Computed values

- Sn(NMe2)4 adsorbed on amorphous SiO2 with 4.1 Si-CH3 per nm², coverage 0.69 per nm², intact: RPBE-D3//r²SCAN+rVV10 (remark: not checked against measurements; one small patch, and a learned potential made the glass) adsorption energy, defined as E(adsorbate/surface) − E(surface) − E(free adsorbate) -0.81 eV